Simulation summary

distorted cubic TaN(100) without adsorbates, C atom (bonded to H and 2 C, and to Ta of the surface; C-C 1.40 to 1.43 Å, C-surface Ta 2.74 Å) of intact adsorbed aniline, coverage 0.65 per nm²
functional: r2SCAN+rVV10
remark: the thin slab distorts; the surface is metastable, as it has a lower form
C–H bond length: 1.09 Å
height z (z = 0 at the top heavy atom of the adsorbate-free surface): 1.8 Å

TiSi (Pnma), (111) surface, outer planes as cut: Si/Si/Ti/Si at depths of 0.0/0.3/1.0/1.1 Å, axes: 6.5 × 3.6 × 5.0 Å
functional: optB88-vdW//rev-vdW-DF2
remark: not checked against measurements
surface energy per unit area (at mid-range chemical potentials): 1.86 J/m2

layered hexagonal Zn₀.₆₇Mg₀.₃₃O, held flat, with Y substituted on 4.17% of cation sites and 2.08% of cation sites left vacant for charge compensation, stress-free, one quasi-random Zn29Mg16Y2O48 cell
functional: r2SCAN+rVV10
average Bader charge per Zn atom: 1.30 e
average Bader charge per Mg atom: 1.74 e
average Bader charge per Y atom: 2.16 e
average Bader charge per O atom: -1.46 e

a-InGaZnO₄ (cooling rate 270 K/ps), O atom (bonded to 2 Ga and 1 Zn; 3.47 Å from the defect) at an O vacancy (charge 0; the missing O was bonded to 2 In, 1 Ga and 1 Zn; nearest metals Ga at 1.6 Å, In at 1.9 Å, Zn at 2.0 Å, In at 2.3 Å and In at 3.6 Å)
functional: DFT (r2SCAN)
remark: not checked against measurements; a learned potential made the glass; with the core hole its sign may differ
ΔE_B(O 1s, initial state) with respect to the pristine-film O average: 0.37 eV
change in the atom's initial-state O 1s binding energy on introducing the defect: 0.09 eV

bare TiN(100) versus amorphous SiO₂ with 4.1 OH per nm², initial uptake of MoOCl4 after the inhibitor bis(dimethylamino)dimethylsilane (100 Pa; a layer with a one-molecule gap in each cell wherever it stays), precursor at 10 Pa
functional: transition-state theory on rev-vdW-DF2//r2SCAN+rVV10 (no better than guessing on published processes)
remark: this method missed its lab check on sticking probabilities; first steps on ideal surfaces, not a film's selectivity; one patch of a glass that a learned potential made; the slab has a lower form; this approach missed its lab check on selectivity
log₁₀(r(TiN(100))/r(SiO₂)), T = 250 °C: 7.3

Ti in the Σ = 5 (210) symmetric tilt boundary of fcc Cu, tilt axis [001], substituting for Cu, 1.17 solute atoms per nm²
functional: PBEsol + Landauer transport
remark: the same calculation in r2SCAN missed its lab check on pure metals' clean boundaries; the solute changed the boundary's structure; may not be converged
excess specific resistance relative to the clean boundary: 0.163 fΩ m²
RA product: 0.302 fΩ m²
average reflection probability R: 25.9 %
ballistic Landauer conductance per unit area: 0.8593 ×10¹⁵ S/m²

amorphous phase of In-Ga-Zn-O with 2:1:1 cation stoichiometry, O atom (bonded to 2 In and 1 Ga; 2.97 Å from the defect) at an O vacancy holding one H (charge -1; as H on metal; the missing O was bonded to 3 In and 1 Ga; nearest metals In at 1.8 Å, In at 2.4 Å, Ga at 2.6 Å, In at 3.5 Å and In at 3.6 Å)
functional: DFT (r2SCAN)
remark: not checked against measurements; a learned potential made the glass; it may ionize in a larger cell; metals trap two of the electrons, and in HSE06 such forms are almost never as stable as charge +1; includes a lasting rearrangement of the glass; without the cell's charged background, about 0.2 eV higher per unit of positive charge; with the core hole its sign may differ
ΔE_B(O 1s, initial state) with respect to the pristine-film O average: 0.09 eV
change in the atom's initial-state O 1s binding energy on introducing the defect: 0.08 eV

wurtzite ZnO with Be on 4.17% of the cation sites, stress-free, one quasi-random Zn46Be2O48 cell
functional: hybrid DFT (HSE06)
remark: the same calculation in r2SCAN+rVV10 missed its lab check
ε_∞,⊥: 3.69
out-of-plane optical dielectric constant (parallel to c): 3.75

amorphous Al₂O₃ film surface with an areal OH density of 7.2/nm², reaction O-H* + Ru(PhEt)(Et-chd) → O-Ru(PhEt)(Et-chd·H)* (Ru(PhEt)(Et-chd) = (1-ethyl-1,4-cyclohexadiene)(ethylbenzene)ruthenium), 1.11 nm² cell, gas at 10 Pa
functional: transition-state theory on HSE06-D3(BJ)//r2SCAN+rVV10
remark: r2SCAN+rVV10 missed its lab check on sticking probabilities; a lower path may exist; crowded by its periodic images; one patch of a glass that a learned potential made; the slab has a lower form
Arrhenius activation energy of the reaction from the adsorbed state at 250 °C: 1.69 eV
lg(k/s⁻¹) for the reaction starting from the adsorbed state, 250 °C: -4.0
base-10 logarithm of the reverse rate coefficient in s⁻¹ at 250 °C: 8.7
log10 of the forward rate per site in s⁻¹ at 250 °C, ignoring the reverse reaction: -6.5

aqueous conversion of [Ge(HO2)2(OH)4]²⁻ (octahedral, singlet, ligand bound by 2 O, protonated at O ×2) to [GeO(HO2)2(OH)2]²⁻ (trigonal bipyramidal, singlet, ligand bound by 2 O, protonated at O ×2), balanced by liquid water; ligand, in any protonation state: peroxide
functional: ωB97M-V/SMD//B3LYP-D4 with no outer waters
remark: not checked against measurements
standard Gibbs free energy change at 25 °C: 23.6 kJ mol⁻¹

gas-phase dissociative ionization e⁻ + AlMe(NCO) → AlMe⁺ + NCO + 2 e⁻
functional: CCSD(T)//ωB97X-D3(BJ)
remark: not checked against measurements
thermochemical threshold E_th(0 K): 11.58 eV

F + Ga system (two neutral atoms in free space), lowest electronic state found, head-on collision, by centre-of-mass energy
functional: scalar-relativistic Hartree-Fock
remark: not checked against measurements
closest-approach distance at 1000 eV: 0.4081 Å
closest-approach distance at 3000 eV: 0.2652 Å

amorphous HfO₂ film surface with an areal OH density of 6.7/nm², reaction O-H* + GaMe3 → O-GaMe2* + CH4 (GaMe3 = trimethylgallium), 1.19 nm² cell, gas at 10 Pa
functional: transition-state theory on HSE06-D3(BJ)//r2SCAN+rVV10
remark: not checked against measurements; one patch of a glass that a learned potential made
Arrhenius activation energy of the gaseous product's desorption step, 250 °C: 0.16 eV
log10 of the rate coefficient for desorption of the gaseous product in s⁻¹ at 250 °C: 11.1

transition state in the aqueous oxidation of the Si-H bond of Si(SiH3)3-H (a cluster model of silicon) by H2SO5, 3 further explicit waters, etchant at 1 mol/L, its parts already together, one-step oxidation; at this point: Si-O forms, H-O forms, Si-H breaks, O-O breaks and H transfer
functional: ωB97M-V/SMD//B3LYP-D4
remark: probably too high, as this functional overestimates saddles with a long O-O bond
Si–H(leaving group) Wiberg bond index: 0.65
IAO charge on the central Si atom: 0.04 e
leaving H atom charge (IAO): 0.01 e
Wiberg bond order of the Si–O bond being formed: 0.11

alpha-quartz SiO2 (P3221), B on Si's site next to C on Si's site, charge 0, C1 symmetry, local vibrational mode: the 6th highest of 6, in a phonon gap
functional: DFT (r2SCAN)
squared amplitude of the normalized mass-weighted eigenvector on a nearby Si atom (larger value of 2 such atoms): 0.27
kinetic energy distribution (KED) fraction for the more strongly contributing of 2 O atoms located 1.36 Å from the defect B: 0.21
mode kinetic energy fraction on the defect B: 0.17
mode kinetic energy fraction on the smaller contributor of 2 nearby Si atoms: 0.14
fraction of the mode's kinetic energy on an O atom 1.36 Å from the defect's B (smaller fraction of 2 such atoms): 0.10

polar o-phase (Pca21) Hf₀.₅Zr₀.₅O₂ (001) film with 6 layers of metal ions and vacuum on both sides, polar axis c, Hf and Zr in alternate planes, 1×2 cell, with 2 × (OH⁻ added on the positive face and H⁺ added on the negative face), doped with 2 Y for Hf and 1 O vacancy per 53 Å² cell, dopants in the outermost cation layer at the polarization's negative face
functional: r2SCAN+rVV10
remark: not checked against measurements; sensitive to the arrangement of H; the k-mesh can miss a band edge
IP of the P+ surface: 6.74 eV
ionisation potential at the negatively polarised face: 6.55 eV
electron affinity (EA) on the face with positive polarisation charge: 2.65 eV
electron affinity of the negative polar surface: 2.46 eV
calculated E_gap (counting any surface states): 4.10 eV